Simulation summary

Crystal	Space group	Theory	Result
Rb4La3PuO8	R-3m	r²SCAN+U	electrons per atom (filled shells, Pu 6d) 1.2; band centre from the valence band top (filled shells, Pu 6d) -3.73 eV; electrons per atom (filled shells, Pu 5f) 5.2; band centre from the valence band top (filled shells, Pu 5f) -0.60 eV; electrons per atom (filled shells, O 2p) 4.9; band centre from the valence band top (filled shells, O 2p) -3.29 eV
ScRuGa3	Pm-3m	DFT-r2SCAN	electrons per atom (filled shells, Sc 3d) 2.0; band centre from the Fermi level (filled shells, Sc 3d) -2.33 eV; electrons per atom (filled shells, Ru 4d) 7.5; band centre from the Fermi level (filled shells, Ru 4d) -2.35 eV; electrons per atom (filled shells, Ga 4s) 1.1; band centre from the Fermi level (filled shells, Ga 4s) -6.91 eV
TlFeP3O9	P1	r²SCAN+U	electrons per atom (filled shells, P 3p) 1.0; band centre from the valence band top (filled shells, P 3p) -7.41 eV; electrons per atom (filled shells, O 2p) 4.8; band centre from the valence band top (filled shells, O 2p) -5.20 eV
Pd4Au3	C2/m	DFT-r2SCAN	electrons per atom (filled shells, Pd 4d) 9.4; band centre from the Fermi level (filled shells, Pd 4d) -2.03 eV; electrons per atom (filled shells, Au 5d) 9.7; band centre from the Fermi level (filled shells, Au 5d) -3.98 eV
Fe2TaGa	Fm-3m	DFT-r2SCAN	electrons per atom (filled shells, Ga 4p) 2.7; band centre from the Fermi level (filled shells, Ga 4p) -3.55 eV
LaPd2Cu3	P6/mmm	DFT-r2SCAN	electrons per atom (filled shells, La 5d) 2.1; band centre from the Fermi level (filled shells, La 5d) -3.11 eV; electrons per atom (filled shells, La 4f) 0.2; band centre from the Fermi level (filled shells, La 4f) -2.62 eV; electrons per atom (filled shells, Pd 4d) 9.3; band centre from the Fermi level (filled shells, Pd 4d) -3.34 eV
Sr2Ag4SnGe3	P-4m2	DFT-r2SCAN	electrons per atom (filled shells, Ge 4s) 1.7; band centre from the Fermi level (filled shells, Ge 4s) -8.32 eV; electrons per atom (filled shells, Ge 4p) 3.4; band centre from the Fermi level (filled shells, Ge 4p) -2.43 eV
K3BaAc2O6	C2/m	DFT-r2SCAN	electrons per atom (filled shells, K 3p) 6.0; band centre from the Fermi level (filled shells, K 3p) -12.65 eV; electrons per atom (filled shells, Ba 5p) 5.9; band centre from the Fermi level (filled shells, Ba 5p) -10.64 eV; electrons per atom (filled shells, Ac 6d) 1.2; band centre from the Fermi level (filled shells, Ac 6d) -1.50 eV
GdMnGe2O7	Cmme	r²SCAN+U	electrons per atom (filled shells, Gd 5d) 1.1; band centre from the valence band top (filled shells, Gd 5d) -3.10 eV; electrons per atom (filled shells, Gd 4f) 7.1; band centre from the valence band top (filled shells, Gd 4f) -2.23 eV; electrons per atom (filled shells, Mn 3d) 4.9; band centre from the valence band top (filled shells, Mn 3d) -3.41 eV
RbAuPo	Pmma	r²SCAN+rVV10	electrons per atom (filled shells, Rb 4p) 6.0; band centre from the valence band top (filled shells, Rb 4p) -11.71 eV; electrons per atom (filled shells, Au 5d) 9.7; band centre from the valence band top (filled shells, Au 5d) -3.97 eV; electrons per atom (filled shells, Po 6p) 4.7; band centre from the valence band top (filled shells, Po 6p) -2.11 eV
La2IrAu3Al4	P-4m2	DFT-r2SCAN	electrons per atom (filled shells, La 5d) 2.2; band centre from the Fermi level (filled shells, La 5d) -2.46 eV; electrons per atom (filled shells, La 4f) 0.2; band centre from the Fermi level (filled shells, La 4f) -1.98 eV; electrons per atom (filled shells, Ir 5d) 8.2; band centre from the Fermi level (filled shells, Ir 5d) -2.63 eV
MgHf6In	P4/mmm	DFT-r2SCAN	electrons per atom (filled shells, Hf 5d) 3.1; band centre from the Fermi level (filled shells, Hf 5d) -1.48 eV; electrons per atom (filled shells, In 5s) 1.1; band centre from the Fermi level (filled shells, In 5s) -6.50 eV; electrons per atom (filled shells, In 5p) 2.5; band centre from the Fermi level (filled shells, In 5p) -2.67 eV